Calculated properties

Compound; Case; Method; Remark; Core-level Hf 4f7/2 binding-energy shift (relative to the substrate's own line) [eV]; Initial-state part of the Hf 4f7/2 shift (relative to the substrate's own line) [eV]; Final-state (screening) part of the Hf 4f7/2 shift (relative to the substrate's own line) [eV]
amorphous HfO2 with a surface OH density of 6.7 nm⁻²; "surface Hf atom (bonded to 6 O, and to Cl of the adsorbate; 3.1 Å below the adsorbate-free surface's top heavy atom) beside intact adsorbed SnCl4, areal coverage of 0.84 per square nanometer"; r2SCAN ΔSCF on r2SCAN+rVV10 geometries; "its lab check passed, but had no case like this; one small patch, and a learned potential made the glass; less sure for a transition metal in a compound"; 0.57; 0.53; 0.04